At the PBE level, WNbTa2O8 (Pmmm) shows a calculated energy band gap of 0.0 eV. At the PBE level, SnHfS3O (Cm) shows a harmonic mean of the directional hole effective masses of 1.004 m0. At the PET-OMat-S (machine-learned potential) level, Ge6SiC3 (Cm) shows a B0 of 113 GPa. According to PBE, ordered PbS0.8Se0.2 (R-3m) (remark: doubtful) has a harmonic mean of the directional hole effective masses of 0.143 m0. At the PBE level, ordered W0.75Mo0.25 (P2/m) shows a density of states within about 0.4 eV of the Fermi energy of 0.516 states/eV per atom. At the PET-OMat-S (machine-learned potential) level, NbVN2 (P3m1) shows a cell volume per atom of 12 Å^3/atom. At the LDA level, the (010) surface of CaZrGa2Pb2 (Amm2) (8.7 Å film) shows a density of states within about 0.2 eV of the Fermi energy of 0.588 states/eV per atom. According to PET-OMat-S (machine-learned potential), FeAl3Co4 (Im-3m) has a ΔEf of -0.5 eV/atom.